Computed values

(010) AlSiP₃ surface (space group Pnma), outermost layer half a plane of P, subsurface SiP, from the bulk band edges
functional: r²SCAN
ionisation energy: 5.19 eV

Ag3PO4 (space group I-42m), (112) surface, ending in 3 O over Ag3P, from the bulk band edges
functional: r²SCAN
ionisation energy: 6.12 eV

(110) NdP₅ surface (space group P2₁/m), outermost layer half a plane of P, subsurface NdP, from the bulk band edges
functional: HSE
remark: 4f levels left out
ionisation energy: 4.85 eV

Cs2NaC6N9 (space group P63/m), (21-30) surface, ending in half a plane of N over C, CN (out of CN2), N, NaN0.5 (out of NaN), N, C, CN (out of CN2), Cs, 1.5 N (out of 2 N) and C, from the bulk band edges
functional: HSE
ionisation energy: 7.12 eV